Calculated properties

In experiments on AlP (F-43m), the formation enthalpy is -166.5 kJ/mol (single crystal, 298 K). the aluminum phosphide AlP in #164 was studied in r2SCAN+rVV10, where its E_f equals -0.5 eV per atom. Re₄GdGeSi in #38 was studied in r2SCAN, where its E_f equals -0.4 eV per atom.